Calculated properties

Task: estimate the r²SCAN result for ThRh3B (P63/mmc, no. 194).
Answer: mass per unit volume 11.79 g/cm3, decomposition energy (negative if stable) 103 meV/atom, atomisation energy per atom 6.51 eV per atom and density of states at the Fermi energy 0.04 per eV per atom